DFT results

crystal  case  theory  ionization energy [eV]
niobium oxide dibromide  In_Nb center in a sheet, on 1 of 8 sublattice sites  GGA-PBEsol  5.54